[HSE06 + SOC] Bi2Mg6PN (Fm-3m), hole carriers: thermoelectric power at 600 K and a carrier density of 1e+18 cm⁻³ = 475 μV K⁻¹, thermoelectric power at 600 K and a carrier density of 1e+19 cm⁻³ = 285 μV K⁻¹, thermoelectric power at 600 K and a carrier density of 1e+20 cm⁻³ = 126 μV K⁻¹, thermoelectric power at 600 K and a carrier density of 1e+21 cm⁻³ = 74 μV K⁻¹
[r2SCAN + SOC] α-SnS, electrons in the conduction band (remark: The undoped crystal's own electrons and holes change the coefficient by 10 μV/K or more up to 10¹⁸ per cm³ at 900 K, and the second set's often at heavier doping and lower temperature too. Those values hang on the gap, and on giving electrons and holes the same relaxation time. r2SCAN usually makes a gap too narrow. HSE06 gives these bands a gap of 1.17 eV): thermoelectric power at 600 K and a carrier density of 1e+18 cm⁻³ = -500 μV K⁻¹, thermoelectric power at 600 K and a carrier density of 1e+19 cm⁻³ = -307 μV K⁻¹, thermoelectric power at 600 K and a carrier density of 1e+20 cm⁻³ = -157 μV K⁻¹, thermoelectric power at 600 K and a carrier density of 1e+21 cm⁻³ = -78 μV K⁻¹
[r2SCAN + SOC] TiHf2Sr3O9 (P-3m1), electrons in the conduction band: thermoelectric power at 600 K and a carrier density of 1e+18 cm⁻³ = -709 μV K⁻¹, thermoelectric power at 600 K and a carrier density of 1e+19 cm⁻³ = -511 μV K⁻¹, thermoelectric power at 600 K and a carrier density of 1e+20 cm⁻³ = -317 μV K⁻¹, thermoelectric power at 600 K and a carrier density of 1e+21 cm⁻³ = -146 μV K⁻¹
[HSE06 + SOC] C2H3KN8O2 (P-1), electrons: thermoelectric power at 600 K and a carrier density of 1e+18 cm⁻³ = -705 μV K⁻¹, thermoelectric power at 600 K and a carrier density of 1e+19 cm⁻³ = -506 μV K⁻¹, thermoelectric power at 600 K and a carrier density of 1e+20 cm⁻³ = -308 μV K⁻¹, thermoelectric power at 600 K and a carrier density of 1e+21 cm⁻³ = -113 μV K⁻¹
[HSE06 + SOC] Sr2Cu2ZrS5 (C2/m), electrons: thermoelectric power at 600 K and a carrier density of 1e+18 cm⁻³ = -567 μV K⁻¹, thermoelectric power at 600 K and a carrier density of 1e+19 cm⁻³ = -371 μV K⁻¹, thermoelectric power at 600 K and a carrier density of 1e+20 cm⁻³ = -190 μV K⁻¹, thermoelectric power at 600 K and a carrier density of 1e+21 cm⁻³ = -55 μV K⁻¹
[HSE06 + SOC] CaTiSiO5 (C2/c), holes: thermoelectric power at 600 K and a carrier density of 1e+18 cm⁻³ = 813 μV K⁻¹, thermoelectric power at 600 K and a carrier density of 1e+19 cm⁻³ = 614 μV K⁻¹, thermoelectric power at 600 K and a carrier density of 1e+20 cm⁻³ = 416 μV K⁻¹, thermoelectric power at 600 K and a carrier density of 1e+21 cm⁻³ = 222 μV K⁻¹
[r2SCAN + SOC] CN (Pnnm), hole carriers: thermoelectric power at 600 K and a carrier density of 1e+18 cm⁻³ = 538 μV K⁻¹, thermoelectric power at 600 K and a carrier density of 1e+19 cm⁻³ = 341 μV K⁻¹, thermoelectric power at 600 K and a carrier density of 1e+20 cm⁻³ = 157 μV K⁻¹, thermoelectric power at 600 K and a carrier density of 1e+21 cm⁻³ = 42 μV K⁻¹
[HSE06 + SOC] monoclinic MgBa2Si2O7, electrons in the conduction band: thermoelectric power at 600 K and a carrier density of 1e+18 cm⁻³ = -480 μV K⁻¹, thermoelectric power at 600 K and a carrier density of 1e+19 cm⁻³ = -285 μV K⁻¹, thermoelectric power at 600 K and a carrier density of 1e+20 cm⁻³ = -115 μV K⁻¹
[HSE06 + SOC] CuP2 (P2_1/c), hole carriers: thermoelectric power at 600 K and a carrier density of 1e+18 cm⁻³ = 677 μV K⁻¹, thermoelectric power at 600 K and a carrier density of 1e+19 cm⁻³ = 479 μV K⁻¹, thermoelectric power at 600 K and a carrier density of 1e+20 cm⁻³ = 284 μV K⁻¹, thermoelectric power at 600 K and a carrier density of 1e+21 cm⁻³ = 111 μV K⁻¹
[HSE06 + SOC] scheelite-type ZnCaF4, hole carriers (remark: The holes are so heavy that they may hop rather than move in bands, which the calculation assumes): thermoelectric power at 600 K and a carrier density of 1e+18 cm⁻³ = 858 μV K⁻¹, thermoelectric power at 600 K and a carrier density of 1e+19 cm⁻³ = 660 μV K⁻¹, thermoelectric power at 600 K and a carrier density of 1e+20 cm⁻³ = 462 μV K⁻¹, thermoelectric power at 600 K and a carrier density of 1e+21 cm⁻³ = 264 μV K⁻¹
[HSE06 + SOC] Y2Si3O3N4 (P-42_1m), electrons in the conduction band: thermoelectric power at 600 K and a carrier density of 1e+18 cm⁻³ = -529 μV K⁻¹, thermoelectric power at 600 K and a carrier density of 1e+19 cm⁻³ = -333 μV K⁻¹, thermoelectric power at 600 K and a carrier density of 1e+20 cm⁻³ = -152 μV K⁻¹, thermoelectric power at 600 K and a carrier density of 1e+21 cm⁻³ = -43 μV K⁻¹
[r2SCAN + SOC] UO2(H2AsO4)2·H2O (C2/c), electrons in the conduction band (remark: The electrons are so heavy that they may hop rather than move in bands, which the calculation assumes): thermoelectric power at 600 K and a carrier density of 1e+18 cm⁻³ = -807 μV K⁻¹, thermoelectric power at 600 K and a carrier density of 1e+19 cm⁻³ = -608 μV K⁻¹, thermoelectric power at 600 K and a carrier density of 1e+20 cm⁻³ = -409 μV K⁻¹, thermoelectric power at 600 K and a carrier density of 1e+21 cm⁻³ = -205 μV K⁻¹
[HSE06 + SOC] Zn4P6S18 (C2/m), hole carriers: thermoelectric power at 600 K and a carrier density of 1e+18 cm⁻³ = 662 μV K⁻¹, thermoelectric power at 600 K and a carrier density of 1e+19 cm⁻³ = 464 μV K⁻¹, thermoelectric power at 600 K and a carrier density of 1e+20 cm⁻³ = 267 μV K⁻¹, thermoelectric power at 600 K and a carrier density of 1e+21 cm⁻³ = 78 μV K⁻¹
[r2SCAN + SOC] KMg(NH)(NH2) (Pnma), holes: thermoelectric power at 600 K and a carrier density of 1e+18 cm⁻³ = 726 μV K⁻¹, thermoelectric power at 600 K and a carrier density of 1e+19 cm⁻³ = 527 μV K⁻¹, thermoelectric power at 600 K and a carrier density of 1e+20 cm⁻³ = 328 μV K⁻¹, thermoelectric power at 600 K and a carrier density of 1e+21 cm⁻³ = 117 μV K⁻¹
[r2SCAN + SOC] Ge4SiS6 (Cc), hole carriers: thermoelectric power at 600 K and a carrier density of 1e+18 cm⁻³ = 672 μV K⁻¹, thermoelectric power at 600 K and a carrier density of 1e+19 cm⁻³ = 474 μV K⁻¹, thermoelectric power at 600 K and a carrier density of 1e+20 cm⁻³ = 278 μV K⁻¹, thermoelectric power at 600 K and a carrier density of 1e+21 cm⁻³ = 96 μV K⁻¹
[r2SCAN + SOC] Al7ScN8 (Cm), electrons in the conduction band: thermoelectric power at 600 K and a carrier density of 1e+18 cm⁻³ = -450 μV K⁻¹, thermoelectric power at 600 K and a carrier density of 1e+19 cm⁻³ = -260 μV K⁻¹, thermoelectric power at 600 K and a carrier density of 1e+20 cm⁻³ = -128 μV K⁻¹, thermoelectric power at 600 K and a carrier density of 1e+21 cm⁻³ = -69 μV K⁻¹
[HSE06 + SOC] AuSr2Sb (Fm-3m), electrons in the conduction band: thermoelectric power at 600 K and a carrier density of 1e+18 cm⁻³ = -623 μV K⁻¹, thermoelectric power at 600 K and a carrier density of 1e+19 cm⁻³ = -438 μV K⁻¹, thermoelectric power at 600 K and a carrier density of 1e+20 cm⁻³ = -259 μV K⁻¹, thermoelectric power at 600 K and a carrier density of 1e+21 cm⁻³ = -118 μV K⁻¹
[r2SCAN + SOC] 21R-SiC, electrons in the conduction band: thermoelectric power at 600 K and a carrier density of 1e+18 cm⁻³ = -596 μV K⁻¹, thermoelectric power at 600 K and a carrier density of 1e+19 cm⁻³ = -398 μV K⁻¹, thermoelectric power at 600 K and a carrier density of 1e+20 cm⁻³ = -201 μV K⁻¹, thermoelectric power at 600 K and a carrier density of 1e+21 cm⁻³ = -64 μV K⁻¹
[HSE06] PrCsS2 (R-3m), electrons in the conduction band: thermoelectric power at 600 K and a carrier density of 1e+18 cm⁻³ = -610 μV K⁻¹, thermoelectric power at 600 K and a carrier density of 1e+19 cm⁻³ = -412 μV K⁻¹, thermoelectric power at 600 K and a carrier density of 1e+20 cm⁻³ = -221 μV K⁻¹, thermoelectric power at 600 K and a carrier density of 1e+21 cm⁻³ = -73 μV K⁻¹
[HSE06 + SOC] kurgantaite (SrCaB5O9Cl·H2O), hole carriers: thermoelectric power at 600 K and a carrier density of 1e+18 cm⁻³ = 759 μV K⁻¹, thermoelectric power at 600 K and a carrier density of 1e+19 cm⁻³ = 561 μV K⁻¹, thermoelectric power at 600 K and a carrier density of 1e+20 cm⁻³ = 362 μV K⁻¹, thermoelectric power at 600 K and a carrier density of 1e+21 cm⁻³ = 163 μV K⁻¹
[HSE06 + SOC] InSb3S6 (P2_1/m), electrons in the conduction band: thermoelectric power at 600 K and a carrier density of 1e+18 cm⁻³ = -590 μV K⁻¹, thermoelectric power at 600 K and a carrier density of 1e+19 cm⁻³ = -391 μV K⁻¹, thermoelectric power at 600 K and a carrier density of 1e+20 cm⁻³ = -191 μV K⁻¹, thermoelectric power at 600 K and a carrier density of 1e+21 cm⁻³ = -69 μV K⁻¹
[r2SCAN + SOC] Zn2HgS3 (Fdd2), electrons in the conduction band: thermoelectric power at 600 K and a carrier density of 1e+18 cm⁻³ = -350 μV K⁻¹, thermoelectric power at 600 K and a carrier density of 1e+19 cm⁻³ = -168 μV K⁻¹, thermoelectric power at 600 K and a carrier density of 1e+20 cm⁻³ = -54 μV K⁻¹
[HSE06 + SOC] Mo2Zn3O9 (P2_1/m), hole carriers: thermoelectric power at 600 K and a carrier density of 1e+18 cm⁻³ = 696 μV K⁻¹, thermoelectric power at 600 K and a carrier density of 1e+19 cm⁻³ = 498 μV K⁻¹, thermoelectric power at 600 K and a carrier density of 1e+20 cm⁻³ = 301 μV K⁻¹, thermoelectric power at 600 K and a carrier density of 1e+21 cm⁻³ = 113 μV K⁻¹
[HSE06 + SOC] Ga2Zn2O5 (R3m), hole carriers: thermoelectric power at 600 K and a carrier density of 1e+18 cm⁻³ = 782 μV K⁻¹, thermoelectric power at 600 K and a carrier density of 1e+19 cm⁻³ = 583 μV K⁻¹, thermoelectric power at 600 K and a carrier density of 1e+20 cm⁻³ = 385 μV K⁻¹, thermoelectric power at 600 K and a carrier density of 1e+21 cm⁻³ = 188 μV K⁻¹